First-principles data

Within revPBE, Ta2PtNiSi2 (No. 11) is found to have an electronic density of states near the Fermi level (within about 0.4 eV) of 0.450 states/eV per atom.
hexagonal cupric selenide (-2% [0001] uniaxial strain) was studied in PBEsol, where its electronic density of states near the Fermi level (within about 0.4 eV) equals 0.344 states/eV per atom, its strain energy equals 3.439 meV atom⁻¹ and its uniaxial stress (tension positive) equals -2.731 GPa.
Within PBE, TiNbO4 (No. 29) ((100) plane strained biaxially by -3.6%) is found to have an electronic density of states near the Fermi level (within about 0.4 eV) of 0.503 states/eV per atom, a spin polarization near E_F of 35.74 %, a maximum local spin moment of 0.377 μB, a strain energy of 21.90 meV atom⁻¹ and an average in-plane stress (tensile positive) of -8.112 GPa.
Within revPBE, Ta2Nb2ZrWN6 (No. 174) is found to have an electronic density of states near the Fermi level (within about 0.4 eV) of 0.134 states/eV per atom.
Within PBEsol, WMnCo2P2 (No. 31) (+3% (100) biaxial strain, out-of-plane dimension fixed) is found to have an electronic density of states near the Fermi level (within about 0.4 eV) of 0.725 states/eV per atom, a spin polarization near E_F of 2.70 %, a maximum local spin moment of 2.957 μB, a strain energy of 31.69 meV atom⁻¹ and an average in-plane stress (tensile positive) of 13.77 GPa.
Within r2SCAN, Hf3Nb3Al2C4 (No. 156) (8 GPa) is found to have an electronic density of states near the Fermi level (within about 0.4 eV) of 0.294 states/eV per atom.
Within PW91, WCoNi2Si8 (No. 99) is found to have an electronic density of states near the Fermi level (within about 0.4 eV) of 0.298 states/eV per atom.
Within rev-vdW-DF2, MoReSn2S8 (No. 156) (+1.2% [11-20] uniaxial strain) is found to have an electronic density of states near the Fermi level (within about 0.4 eV) of 0.232 states/eV per atom.
NbW3S3Se5 (No. 6) ((001) plane strained biaxially by +3.6%) was studied in r²SCAN+rVV10, where its electronic density of states near the Fermi level (within about 0.4 eV) equals 0.220 states/eV per atom.
Within PBEsol, PdNi6Cu2Sn3 (No. 164) is found to have an electronic density of states near the Fermi level (within about 0.4 eV) of 0.564 states/eV per atom.
Within LDA, NbW2ReS8 (Pmm2) (-1.6% biaxial strain in the (010) plane) is found to have an electronic density of states near the Fermi level (within about 0.4 eV) of 0.367 states/eV per atom.
Ga3N2P (No. 186) (3 GPa) was studied in PBEsol, where its electronic density of states near the Fermi level (within about 0.4 eV) equals 0.067 states/eV per atom.